Simulation summary

## Hf3CO2 [Immm, #71]
OFR2 results
density of states within about 0.2 eV of the Fermi energy: 0.303 states/eV per atom

## D03 Fe3Ge, uniaxial strain ε = -1.2% along [111]
MACE-MPA-0 (machine-learned potential) results
total energy per atom referenced to zero strain: 1.632 meV per atom
uniaxial stress (tension positive): -3.691 GPa

## AgAu2Mg3 [P4/mmm, #123]
BEEF-vdW results
E_form: -0.46 eV atom⁻¹

## Mo2NbTa [P4/mmm, #123]
r²SCAN results
phonon-limited in-plane resistivity ρab at 300 K: 4.750 μΩ cm
phonon-limited electrical resistivity ρc at 300 K: 4.997 μΩ cm
electron-phonon coupling parameter: 0.279
300 K electron mean free path: 15.24 nm

## LaPtSbO6 [P312]
r²SCAN results
lowest zone-center optical phonon frequency (negative if imaginary): 119.2 1/cm
one-third of the trace of the high-frequency dielectric tensor: 4.526
long-wavelength index of refraction (isotropic average): 2.127
optical birefringence (extraordinary minus ordinary): -0.211

## Ag2CaBaTe2F2 [P4mm, #99]
DD-RSH-CAM results
theoretical band gap: 2.67 eV

## NbTaSr2F14 [Pm, #6]
r²SCAN results
static relative permittivity: 8.5

## GeSi6C [P3m1, #156], +1% isotropic strain within the (0001) plane
PBEsol results
density of states within about 0.2 eV of the Fermi energy: 0.107 states/eV per atom
total energy per atom referenced to zero strain: 2.273 meV per atom
average in-plane stress (tensile positive): 2.006 GPa